Calculations on TcBr4 (space group P2/m, #10) with r2SCAN+rVV10 yield a max. atomic moment of 1.92 μB, a magnetization of 0.00 T, a Fermi-level spin polarization magnitude of 0.0 % and a FM stabilisation energy against the most favourable competing order of -15.1 meV per magnetic atom.

Calculations on Mn2NiPtSb2 (space group Amm2, #38) with r2SCAN yield a crystallographic density D_x of 9.73 g/cm^3, an energy above the convex hull of competing phases of 302 meV/atom, an energy of cohesion of 3.84 eV atom⁻¹ and a density of states at the Fermi energy of 0.44 per eV per atom.

Calculations on NaMn2SbPo (space group I4_1md, #109) with r2SCAN yield a largest altermagnetic splitting between spin-up and spin-down bands of 0.54 eV, an avg. altermagnetic splitting ΔE_avg of 0.189 eV and an E(lowest non-altermagnetic order) − E(lowest altermagnetic order) of 0.8 meV per magnetic atom.

With r2SCAN+rVV10, we obtain for 1T-ZrS2 (space group P-3m1, #164) a ΔH_f of -1.8 eV atom⁻¹. In the lab, ZrS2 (P-3m1) shows a formation enthalpy of -577.4 kJ/mol (hexagonal, 298 K).

Calculations on Fe3O5 (space group C2/c, #15) with HSE06 yield an E_g (HSE06) of 0.76 eV.

Calculations on Rb3V2Cl7 (space group Cmmm) with r2SCAN+rVV10 yield a max. atomic moment of 2.32 μB, a magnetization of 0.00 T and a FM stabilisation energy against the most favourable competing order of -219 meV per magnetic atom.

Calculations on Bi2UO6 (space group P-3m1, #164) with r2SCAN+rVV10 yield an atomic volume of 14 Å3/atom.

With r2SCAN, we obtain for GdCu3Ga2 (space group Cmmm, #65) a magnetic moment per atom of 0.0 μB per atom.